calcium manganese titanium oxide (CaMnTi2O6) (P42mc) by r2SCAN+U → energy above the convex hull 14 meV per atom, calculated density 4.41 g/cm3
manganese gallium vanadium selenide (Mn3GaVSe8) (R3m), at 300 K by r2SCAN meta-GGA (remark: metallic, and in good metals electrons carry most of the heat; the lattice part leaves out scattering by electrons, so may be too high) → lattice thermal conductivity along the a axis 1.9 W/m·K, lattice thermal conductivity κl in the b direction 1.9 W/m·K, κL,c 1.8 W/m·K
BaGaGeH (P3m1) by r2SCAN meta-GGA → rms thermal displacement of Ba atoms parallel to c at 298 K 0.105 Å, Ba RMS displacement ⊥ c at 298 K 0.092 Å, rms thermal displacement of Ga atoms parallel to c at 298 K 0.098 Å, Ga RMS displacement ⊥ c at 298 K 0.089 Å, rms thermal displacement of Ge atoms parallel to c at 298 K 0.110 Å, Ge RMS displacement ⊥ c at 298 K 0.084 Å
BaPb intermetallic (Cmcm), CB electrons by HSE06 with spin–orbit coupling → Seebeck coefficient (1e+18 cm⁻³ doping, 300 K) -6 μV/K, Seebeck coefficient (1e+19 cm⁻³ doping, 300 K) -6 μV/K, Seebeck coefficient (1e+20 cm⁻³ doping, 300 K) -6 μV/K, Seebeck coefficient (1e+21 cm⁻³ doping, 300 K) -8 μV/K
CuAsO2 (C2) by r2SCAN meta-GGA → highest longitudinal piezoelectric constant e 0.69 C/m2, max. longitudinal piezo coefficient d 8.2 pC/N, highest piezoelectric d constant for shear deformation 7.3 pC/N, hydrostatic piezoelectric strain coefficient (magnitude) 13.5 pC/N, maximum longitudinal piezoelectric voltage coefficient 95.0 mV m/N, maximum k_t² 7.8 %
SrSi7N10 (Pc) by r2SCAN meta-GGA → total (electronic + ionic) dielectric constant 15.3
lanthanum nickel silicide (LaNi2Si) (R-3m) by r2SCAN meta-GGA → percentage lattice strain Δa/a at 1% volume dilatation 0.30, axial strain εc (%) at a volume strain of 1% 0.41
zirconium vanadium oxide (ZrVO4) (P2/c), O 1s level by r2SCAN+U → binding energy relative to the valence band maximum 529.15 eV